DFT results

Within r2SCAN+rVV10, a neutral Ni vacancy (next to 8 Ni and 4 Sb) in HfNi6Sb (P4/mmm) (32-atom cell) is found to have an average DOS within approximately ±0.4 eV of the Fermi level of 0.545 states/eV per atom.
Ni incorporated on the In sublattice (Ni_In) (6-fold site) in tetragonal In3 S4 (No. 141) (sublattice concentration 1/12) was studied in N12 (remark: doubtful), where its total spin moment per cell equals 0.210 Bohr magnetons and its max. atomic spin moment ms equals 0.161 Bohr magnetons.
monoclinic Ge1 S4 Si1 (No. 4) was studied in r2SCAN+D3(BJ), where its hole effective mass (harmonic mean over directions) equals 1.558 m_e, its G_Hill equals 9.83 GPa, its Young's modulus (Voigt–Reuss–Hill average) equals 24.87 GPa, its E_mix (ref. SiS₂ and GeS₂, both P21/c) equals 0.472 meV/atom and its polycrystalline Poisson's ratio ν (Hill average) equals 0.265.
MnAl6Si2 (P-62m) was studied in GGA-PBEsol, where its calculated E_gap equals 0.0 eV.